{"formula": "OsAl", "sg": "Pm-3m, cubic", "case": "La_Os", "xc": "r2SCAN meta-GGA", "Bader charge on La [e]": 0.76, "La site moment, m(La) [Bohr magnetons]": 0, "relaxation volume [Å³]": 17.2, "d_min(La-Al) [Å]": 2.84, "d_min(La-Os) [Å]": 2.96}